Computed values

Task: estimate the harmonic transition-state theory on r2SCAN+rVV10//rev-vdW-DF2 result for the reaction SiH3Cl* → SiH3* + Cl* on Ni/Si-terminated NiSi(111) precovered with 1.9 acac per nm² (1.54 nm² cell, acac: acetylacetonate) (remark: the same calculation in rev-vdW-DF2 missed its lab check on clean surfaces' barriers; getting through the layer probably has a higher barrier).
Answer: log10 of the forward rate constant in s⁻¹ (200 °C) 10.9, log10 of the forward rate constant in s⁻¹ (300 °C) 10.9, log10 of the forward rate constant in s⁻¹ (400 °C) 11.0, log10 of the backward rate constant in s⁻¹ (300 °C, per site at unit coverages) 0.1 and log10 of the reaction probability per collision from the gas (300 °C, if the layer doesn't block it) -0.7

Task: estimate the LC-ωPBE-D3(BJ)/SMD//B3LYP-D4 with no outer waters and a literature proton hydration energy result for the aqueous equilibrium [Co(C10H12N2O8)(H2O)]²⁻ ⇌ [Co(C10H12N2O8)(OH)]³⁻ + H⁺ (ligand, in any protonation state: ethylenediaminetetraacetate) (remark: the same calculation in ωB97M-V/SMD missed its lab check; the method's mean absolute error on like measurements is 4.1 log units).
Answer: pKa at 25 °C 18.9

Q: What does r2SCAN+rVV10 on rescaled r2SCAN geometries give for a S_i center in ZrN (Fm-3m, No. 225) (energetically preferred kick-out site, S on the N site with the N atom pushed off-lattice, S coordinated by 6 Zr, S2 molecule as S source) (remark: not checked against measurements; the lowest interstitial has a host atom off its site, which may take a high barrier to reach; in the undisturbed crystal it would dissolve less, bind to vacancies much more strongly and perhaps move faster; the small cell strains the interstitial, raising its energy)?
A: The solution energy (without zero-point energy) is 4.32 eV and the solution energy (with zero-point energy from r2SCAN) is 4.37 eV.

Q: What does r²SCAN give for interstitial Na near the a-HfO2/a-InGaZn4O7 interface (1.0 Å into the amorphous InGaZn4O7 from interface 2, bonded to 6 O + 1 Zn at charge +1) (remark: one site in one model; shallow levels aren't counted; includes a wider rearrangement of the stack; the defect moves or rebonds away from this site)?
A: The stable charge across the gap of amorphous InGaZn4O7 is 1 e.